Calculated properties

We ran r²SCAN on a (110)-oriented orthorhombic Hf4N2Si surface [Cmcm, #63] and found that its surface energy γ is 2.1 J m-2.
We ran r²SCAN on ScHf2IrGeAs [Pmmn] and found that its heat of formation is -1.1 eV per atom.
We ran r²SCAN+rVV10 on orthorhombic CuKSe3TeY2 [Cmcm, #63] and found that its ρ is 5.02 g cm⁻³, its energy relative to competing phases is 5 meV/atom and its crystal binding energy relative to isolated atoms is 4.72 eV per atom.
When TiNbN2 [P4/nmm] is calculated with r²SCAN, the shear modulus μ is 157 GPa and the E is 403 GPa.
When rhombohedral C2Pb2Zr3 [R-3m, #166] is calculated with r²SCAN+rVV10, the volume per atom is 18 Å^3/atom.
When a (10-1)-oriented monoclinic Cr2O6Pd surface [P2/m, #10] is calculated with r²SCAN, the surface energy γ is 1.3 J m-2.
When La2WO6 [C2/c] is calculated with r²SCAN (remark: without LO-TO splitting), the maximum zone-center phonon frequency (no LO-TO splitting) is 873 1/cm.
We ran r²SCAN on the (001) surface of LaZn3As3 [C2/m] and found that its work function is 5.2 eV.